Simulation summary

1. Gd2RuOsP2O2 (space group P-4m2): DFT (r2SCAN) absorption of a small sphere in water (400 to 700 nm) 13 μm²/μm³, absorption of a small sphere in water (700 to 1350 nm) 4.0 μm²/μm³
2. SrRuO3 (space group P21/m): DFT (r2SCAN) elastic constant (C46) 6.6 GPa
3. K3PaS8 (space group I-42m): r2SCAN+rVV10 computed band gap 1.74 eV
4. BaPtCuGa5 (space group Imm2): DFT (r2SCAN) shear modulus 38.8 GPa, Young's modulus 98.2 GPa, Poisson ratio 0.27, density 8.01 g/cm³, hydrostatic bulk modulus 69.0 GPa, universal anisotropy index 0.29
5. MgTi2 (space group I4/mmm): DFT (r2SCAN) bulk modulus 78 GPa
6. Ba3CaMg (space group Pm-3m): DFT (r2SCAN) energy of formation 0.04 eV per atom
7. Mg2ZnAs2 (space group Ibam): DFT (r2SCAN) bulk modulus 64 GPa
8. CaIn(BO3)2 (space group R-3): DFT (r2SCAN) nearest neighbours (B–O) 1.37 Å, nearest neighbours (In–O) 2.16 Å, nearest neighbours (Ca–O) 2.36 Å
9. SrLaAgTeS2 (space group Cmcm): r2SCAN+rVV10 computed least direct gap with spin-orbit coupling 1.42 eV
10. C16H6Cl2N4 (space group P21/c): r2SCAN with spin–orbit coupling valence spin splitting 0.00 meV, valence spin splitting coefficient α 0.00 eV Å, conduction spin splitting 0.00 meV, conduction spin splitting coefficient α 0.00 eV Å
11. CsLu2F8 (space group Cmmm): r2SCAN shifted to the HSE06 gap onset of direct absorption at 1 per μm 3.81 eV, computed onset above band gap 0.31 eV, onset of direct absorption at 10 per μm 4.90 eV, direct absorption at 589 nm 0.00 per μm, efficiency of an ideal solar cell 0.5 μm thick by direct absorption 0.4 %
12. IrPt3 (space group R-3m): DFT (r2SCAN) mean Bader charge (Ir) 0.11 e, mean Bader charge (Pt) -0.04 e
13. La2Ir3Pd2B4 (space group Fmmm): DFT (r2SCAN) states at Fermi level with spin-orbit coupling 0.38 per eV per atom
14. CsCuCl3 (space group P6122): r2SCAN+rVV10 nearest neighbours (Cu–Cl) 2.29 Å, nearest neighbours (Cs–Cl) 3.57 Å
15. K2Ag2NpS4 (space group C2/m): DFT (r2SCAN) hole mass (along b) 0.54 m_e, hole mass (at 3° from a) 2.8 m_e, hole mass (at 3° from the normal to the ab plane) 22 m_e
16. Sc3AsSe2 (space group C2/m): DFT (r2SCAN) reflectance (450 nm) 26 %, reflectance (550 nm) 18 %, reflectance (633 nm) 14 %, reflectance (650 nm) 14 %